First-principles data

Calculations on an In atom (bonded to 5 O; 4.00 Å from the defect) at an O vacancy (charge 0; the missing O was bonded to 2 In and 2 Zn; nearest metals Zn at 1.5 Å, In at 1.9 Å, In at 2.3 Å, Zn at 2.3 Å and Zn at 3.5 Å) in a-InGaZnO (In:Ga:Zn = 3:1:1) with r2SCAN (remark: such values missed their lab check, which had only other elements; a learned potential made the glass; it may ionize in a larger cell) yield a QCC C_Q for In-115 of 192 MHz and a η (EFG) of 0.46. With HSE06 on r2SCAN geometries, we obtain for an In atom (bonded to 6 O; 3.39 Å from the defect) at interstitial H (charge +1; as a hydroxyl; nearest metals Ga at 2.3 Å, In at 2.6 Å, In at 2.8 Å, Ga at 3.1 Å and In at 3.2 Å) in amorphous In-Ga-Zn oxide (In:Ga:Zn = 2:1:1) (remark: such values missed their lab check, which had only other elements; a learned potential made the glass; includes a lasting rearrangement of the glass) a QCC C_Q for In-115 of -261 MHz.